HSE06 run on CeCdI6 (cerium cadmium iodide) in P-31m, no. 162 finished: theoretical band gap = 1.6 eV
r2SCAN+rVV10 run on C15H16AlN3O in P-1, no. 2 finished: volume = 9 Å³/atom
r2SCAN+rVV10 run on Fr3SiTe3 in C2/m, no. 12 finished: mean Bader charge (Fr) = 0.76 e, mean Bader charge (Si) = 0.73 e, mean Bader charge (Te) = -1.01 e
r2SCAN+rVV10 run on Ba2MnSnSe5 (barium manganese tin selenide) in Cmc21, no. 36 finished: mean Bader charge (Ba) = 1.44 e, mean Bader charge (Mn) = 1.17 e, mean Bader charge (Sn) = 1.21 e, mean Bader charge (Se) = -1.05 e